Computed values

At the RPBE//r2SCAN+rVV10 level, the reaction HCl(g) → HCl(surface, split or whole) on GaN(0001) surface precovered with 3/4 ML OH and 1/4 ML H2O atop Ga, with 5.7 HCl per nm² then adsorbed (1.05 nm² cell) (remark: not checked against measurements; a rebuilt layer, which a real surface needn't reach; the polar slab has an unscreened field; the starting surface has a lower form) shows an interval-averaged reaction energy (coverage from 3.8/nm² to the current coverage) of -0.30 eV.
According to r2SCAN+rVV10, the reaction H(surface) + HCl(g) → Cl(surface) + H2(g) on Ge(100)-(2×1) passivated with one H per dimer atom, in which 6.3 H/nm² have been swapped for Cl (1.28 nm² cell) (remark: this method missed its lab check on metals) has an average reaction energy from zero to this coverage of -0.62 eV and an interval-averaged reaction energy (coverage from 4.7/nm² to the current coverage) of -0.55 eV.